First-principles data

| compound | space group | system | theory | remark | isotropic component of the ⁹¹Zr hyperfine tensor [MHz] |
|---|---|---|---|---|---|
| monoclinic ZrO2 | P21/c | Li on Zr's site, charge -2, spin 1/2, about C1 symmetry, nucleus: Zr with 7 O at 2.05 to 2.25 Å, 2.23 Å from the atom with the most spin | DD-PBE0 on HSE06 geometries | this charge is never the stable one; the isotropic part is numerically unsure by about 3 MHz; the isotropic part lacks core polarization | 10.8 |
| ordered Hf0.5Zr0.5O2 | Pc, no. 7 | pair made of C replacing O and W replacing Hf (C_O–W_Hf), polar orthorhombic phase, Hf and Zr in alternate (001) planes, charge -1, spin 1/2, on the O site with 1 Hf and 2 Zr at a mean 2.11 Å, about C1 symmetry, nucleus: Zr with 6 O at 2.05 to 2.25 Å and 1 C at 2.22 Å, 3.17 Å from the atom with the most spin | HSE06 | hardly checked against measurements for such a metal; the isotropic part is numerically unsure by about 3 MHz; the isotropic part lacks core polarization | 9.22 |
| zircon (ZrSiO4) | - | oxygen divacancy (Vac_O–Vac_O), charge +1, spin 1/2, about C2v symmetry, nucleus: Zr with 7 O at 2.05 to 2.25 Å, 3.7 Å from the atom with the most spin, mean of 2 alike | DD-PBE0 on HSE06 geometries | hardly checked against measurements for such a metal; much of the isotropic part may be the PAW potential's error; the isotropic part is numerically unsure by about 3 MHz; the orbital term is left out, and may be large; the isotropic part lacks core polarization | -14.2 |